formula	symmetry	case	functional	remark	total spin population on the As atoms [electrons]	total spin population on the Ga atoms [electrons]
zinc-blende AsGa	F-43m	Ga_As–Ga_As complex, charge state -1, total spin 1/2, approximate point group C1	DD-PBE0 on HSE06 geometries	sensitive to the k-mesh	0.46	0.54